First-principles data

Formula; System; Method; Remark; Quadrupole coupling C_Q of ¹⁷O [MHz]; Field-gradient asymmetry η
low-density a-InGaZnO₄ model with ρ = 5.53 g·cm⁻³; "O atom (bonded to 1 In, 1 Ga and 2 Zn; 3.21 Å from the defect) at an O vacancy holding one H (charge +1; as H on metal; the missing O was bonded to 3 Ga and 1 Zn; nearest metals Ga at 2.1 Å, Zn at 2.2 Å, Ga at 2.4 Å, Ga at 2.5 Å and Ga at 3.1 Å)"; r2SCAN; "such values missed their lab check; a learned potential made the glass; the structure isn't a minimum in HSE06"; 2.03; 0.34